Simulation summary

We ran LAK on r2SCAN geometries on an In atom (bonded to 5 O and 1 H; to 5 O without the defect; 1.88 Å from the defect) at interstitial H (charge -1; as H on metal; nearest metals Zn at 1.6 Å, In at 1.9 Å, Zn at 2.9 Å, In at 3.1 Å and Ga at 3.2 Å) in a-InGaZnO4 model prepared by cooling at 270 K/ps (remark: such values missed their lab check, which had only other elements; a learned potential made the glass; usually not the lowest form at this charge) and found that its ¹¹⁵In NMR quadrupolar coupling parameter C_Q is -213 MHz.